Simulation summary

With r2SCAN shifted to the HSE06 gap, we obtain for LiGd(CO3)2 (space group C2/c) a refractive index at 589 nm at 8° to the c axis of 1.60, a nb(589 nm) of 1.72 and a refractive index at 589 nm nearly normal to the bc plane of 1.74.

With r2SCAN shifted to the HSE06 gap, we obtain for KGaNpO5 (space group C2/c, No. 15) an a-axis refractive index at 589 nm of 2.00, a nb(589 nm) of 2.01 and an index of refraction at 589 nm for light polarized perpendicular to the ab-plane of 2.04.

Calculations on C6H4Br2S (space group P2_1/c, No. 14) with r2SCAN+rVV10 shifted to the HSE06 gap yield a nb(589 nm) of 1.82, a refractive index along the c axis at 589 nm of 1.93 and a refractive index n at 589 nm for polarisation normal to (100) of 2.45.

Calculations on Cs2NaBAs2 (space group C2/m, No. 12) with r2SCAN+rVV10 shifted to the HSE06 gap yield a nb(589 nm) of 2.21, a refractive index at 589 nm at 49° to the c axis of 2.80 and a n (λ = 589 nm, E at 20° to a) of 2.91.

Calculations on Cs3B3Se10 (space group P-1, No. 2) with r2SCAN+rVV10 shifted to the HSE06 gap yield a n (λ = 589 nm, E at 10° to a) of 2.18, a refractive index at 589 nm at 26° to the c axis of 2.21 and a refractive index at 589 nm in a direction 42° from the b axis of 2.70.

With r2SCAN shifted to the HSE06 gap, we obtain for Ag2HfF6 (space group C2/c, No. 15) a refractive index at 589 nm at 31° to the c axis of 1.67, a nb(589 nm) of 1.68 and a n (λ = 589 nm, E at 36° to a) of 1.70.

With r2SCAN+rVV10 shifted to the HSE06 gap, we obtain for C3H6NO5PZn (space group P2_1/c, No. 14) a refractive index at 589 nm at 35° to the c axis of 1.59, a nb(589 nm) of 1.63 and a n (λ = 589 nm, E at 16° to a) of 1.64.

With r2SCAN shifted to the HSE06 gap, we obtain for Gd5As2O10F (space group P1, No. 1) a refractive index at 589 nm at 18° to the c axis of 1.94, a refractive index at 589 nm in a direction 56° from the b axis of 2.01 and a n (λ = 589 nm, E at 15° to a) of 2.01.

Calculations on Li2SiTe3 (space group Cmc21) with r2SCAN+rVV10 shifted to the HSE06 gap yield an a-axis refractive index at 589 nm of 2.78, a nb(589 nm) of 2.65 and a refractive index along the c axis at 589 nm of 2.94.

Calculations on BeN6O14 (space group Fdd2, No. 43) with r2SCAN+rVV10 shifted to the HSE06 gap yield an a-axis refractive index at 589 nm of 1.90, a nb(589 nm) of 1.82 and a refractive index along the c axis at 589 nm of 1.86.

With r2SCAN shifted to the HSE06 gap, we obtain for SrCaGe2N4 (space group I-4) an index of refraction at 589 nm for light polarized perpendicular to the c-axis of 2.33 and a refractive index along the c axis at 589 nm of 2.23.

Calculations on C26H38N6S2 (space group P-1, No. 2) with r2SCAN+rVV10 shifted to the HSE06 gap yield a refractive index at 589 nm in a direction 42° from the b axis of 1.66, a n (λ = 589 nm, E at 48° to a) of 1.79 and a refractive index at 589 nm at 39° to the c axis of 1.87.

Calculations on C26H28CoN4O12 (space group P-1, No. 2) with r2SCAN+rVV10 shifted to the HSE06 gap yield a refractive index at 589 nm in a direction 46° from the b axis of 1.55, a n (λ = 589 nm, E at 32° to a) of 1.71 and a refractive index at 589 nm at 17° to the c axis of 1.79.

With r2SCAN+rVV10 shifted to the HSE06 gap, we obtain for LiTlOsBr6 (space group P-31c, No. 163) an index of refraction at 589 nm for light polarized perpendicular to the c-axis of 2.42 and a refractive index along the c axis at 589 nm of 2.67.

Calculations on KYMo2O8 (space group Pbcn, No. 60) with r2SCAN shifted to the HSE06 gap yield an a-axis refractive index at 589 nm of 1.99, a nb(589 nm) of 1.99 and a refractive index along the c axis at 589 nm of 1.98.

Calculations on InSiSe3 (space group P-31m, No. 162) with r2SCAN+rVV10 shifted to the HSE06 gap yield an index of refraction at 589 nm for light polarized perpendicular to the c-axis of 3.29 and a refractive index along the c axis at 589 nm of 2.95.